{"formula": "Hf1 N2 Sc1", "sg": "R-3m, rhombohedral", "case": "pair: Hf Sc", "xc": "a learned potential, in random cells that it relaxed and DFT didn't", "ordering energy by a learned potential, in cells that it relaxed and DFT didn't [meV per atom]": 0.0}
{"formula": "Al1 As4 Ga1 Ge1 Hg1", "sg": "Pc, monoclinic", "xc": "HSE06 hybrid DFT", "calculated least direct gap [eV]": 0.93}
{"formula": "Al9 Sb7 Te3", "sg": "Imm2, orthorhombic", "xc": "r2SCAN+rVV10", "bulk modulus [GPa]": 39}
{"formula": "Sr6V5MoO18", "sg": "P-3m1", "xc": "r2SCAN meta-GGA", "volume [Å³/atom]": 11.6}
{"formula": "Li2VO3", "sg": "Cc", "xc": "r2SCAN+U", "largest atomic moment [μB]": 0.79, "magnetisation [T]": 0.23, "lead of parallel spins over the best other order [meV per magnetic atom]": 5}
{"formula": "Li2BiSbSe4", "sg": "Imma", "xc": "r2SCAN+rVV10", "volume [Å³/atom]": 23.4}
{"formula": "Be1 N2 Si1", "sg": "P-4m2, tetragonal", "xc": "TASK", "calculated excess of the least direct gap over the band gap in TASK [eV]": 0.15}
{"formula": "Au1 O3 V1", "sg": "Imma, orthorhombic", "case": "carriers: holes", "xc": "HSE06 with spin-orbit coupling where it matters, at 300 K", "density-of-states mass of the holes in HSE06 [mₑ]": 2.09}